With r²SCAN on HSE06 geometries, we obtain for a Sc-for-Hf substitution next to a Sn-for-Hf substitution (Sc_Hf–Sn_Hf) in monoclinic HfO2 (charge 0, spin 1/2, about C1 symmetry, nucleus: O with 2 Hf at 2.02 to 2.10 Å and 1 Sc at 2.05 Å, 2.76 Å from the atom with the most spin) an oxygen-17 quadrupole coupling constant (QCC) of 0.87 MHz and a ∫(ρ↑ − ρ↓) dV over the atom's Voronoi cell of 0.050 electrons.